Computed values

Formula  Space group  Case  Method  Remark  Result
RhSi  Pnma  Pd incorporated on the Si sublattice (PdSi)  r2SCAN  not checked against measurements  dissolution energy of Pd with elemental bulk Pd and Si as reference states 3.04 eV
NiSi2  Fm-3m  interstitial Ti  PBEsol on r2SCAN geometries  not checked against measurements  solution energy of Ti relative to bulk Ti -0.72 eV
TiB2  P6/mmm  Mn incorporated on the B sublattice (MnB), element-rich limits at μ_i = μ_i(pure element) or where a vacancy formation energy reaches zero, other compounds neglected  r2SCAN  not checked against measurements; may not be converged with the cell's size  dissolution energy of Mn from bulk Mn (Ti-rich) 4.44 eV; dissolution energy of Mn from bulk Mn (B-rich) 6.12 eV
NbN  P-6m2  Os incorporated on the Nb sublattice (OsNb)  r2SCAN  not checked against measurements  dissolution energy of Os with elemental bulk Os and Nb as reference states 4.67 eV
Mo3Al  Pm-3n  vanadium incorporated on the Mo sublattice, element-rich limits at μ_i = μ_i(pure element) or where a vacancy formation energy reaches zero, other compounds neglected  optB86b-vdW on r2SCAN geometries  not checked against measurements  dissolution energy of V from bulk V (Mo-rich) -0.15 eV; dissolution energy of V from bulk V (Al-rich) -0.45 eV
MoC  P-6m2  Fe incorporated on the Mo sublattice (FeMo)  r2SCAN  not checked against measurements  dissolution energy of Fe with elemental bulk Fe and Mo as reference states 2.34 eV
TiN  Fm-3m  Ga incorporated on the Ti sublattice (GaTi)  optB86b-vdW on r2SCAN geometries  not checked against measurements  dissolution energy of Ga with elemental bulk Ga and Ti as reference states 4.44 eV
TiSi2  Cmcm  Sc incorporated on the Si sublattice (ScSi), lowest-energy inequivalent site, rich limits bounded by the elemental phases or spontaneous vacancy formation, competing compounds not considered  optB86b-vdW on r2SCAN geometries  not checked against measurements  dissolution energy of Sc from bulk Sc (Ti-rich) -0.28 eV; dissolution energy of Sc from bulk Sc (Si-rich) 0.57 eV
ZrSi2  Cmcm  Co incorporated on the Si sublattice (CoSi), lowest-energy inequivalent site, rich limits bounded by the elemental phases or spontaneous vacancy formation, competing compounds not considered  RPBE on r2SCAN geometries  not checked against measurements  dissolution energy of Co from bulk Co (Zr-rich) -0.25 eV; dissolution energy of Co from bulk Co (Si-rich) 0.58 eV
an extra V atom in amorphous Ti38B25N37  -  relaxed from the largest voids, mean over sites  RPBE on r2SCAN geometries  not checked against measurements; a learned potential made the glass; the glass settled further at some sites  solution energy relative to bulk V -0.48 eV
interstitial Sb in organosilicate glass (SiCOH), CH3/Si = 1/3  -  charge state q = 0, lowest-energy site per supercell, averaged over supercells  PBEsol on r2SCAN geometries  not checked against measurements; the glass is a bond-switching model  solution energy relative to bulk Sb 2.31 eV; solution energy referenced to the isolated Sb atom -0.79 eV
TaSi2  P6222  In incorporated on the Ta sublattice (InTa), element-rich limits at μ_i = μ_i(pure element) or where a vacancy formation energy reaches zero, other compounds neglected  optB86b-vdW on r2SCAN geometries  not checked against measurements  dissolution energy of In from bulk In (Ta-rich) 4.76 eV; dissolution energy of In from bulk In (Si-rich) 3.40 eV
Be dissolved interstitially in low-k organosilicate glass (SiCOH) with two CH3 groups for every three Si  -  q = +2 e, Fermi level in mid-gap, arithmetic mean over the global-minimum sites of the cells  PBEsol on r2SCAN geometries  not checked against measurements; the glass is a bond-switching model  solution energy relative to bulk Be 1.58 eV; solution energy referenced to the isolated Be atom -2.40 eV
TaN  P-6m2  Pd incorporated on the Ta sublattice (PdTa)  PBEsol on r2SCAN geometries  not checked against measurements  dissolution energy of Pd with elemental bulk Pd and Ta as reference states 3.92 eV
Ag  Fm-3m  Os substitutional (OsAg)  PBEsol on r2SCAN geometries  not checked against measurements  solution energy of Os relative to bulk Os 2.73 eV
IrO2  P42/mnm  bound S–vacancy pair, with the vacancy on the Ir site,, S coordinated by 3 O, vacancy formation energy included, S referenced to S2 gas and removed Ir to elemental Ir  PBEsol on rescaled r2SCAN geometries  not checked against measurements  energy of solution ΔE_sol (ZPE not included) 1.65 eV; solution energy with zero-point vibrational energy (ZPVE) evaluated at the r2SCAN level 1.71 eV